{"compound": "AgScPbO4", "space_group": "I-4", "method": "DFT (r2SCAN)", "cell volume per atom [A^3/atom]": 18.6}
{"compound": "NaBrF2", "space_group": "P63/mmc, No. 194", "method": "PBE0-1/3+SOC", "cell volume per atom [A^3/atom]": 18.3}
{"compound": "Hf2ZrSe2Te4", "space_group": "P3m1", "system": "+0.8% uniaxial strain along [11-20]", "method": "rVV10", "cell volume per atom [A^3/atom]": 29.7}
{"compound": "InAl3Sb2As2", "space_group": "R3m", "method": "hybrid DFT (HSE06)", "cell volume per atom [A^3/atom]": 27.4}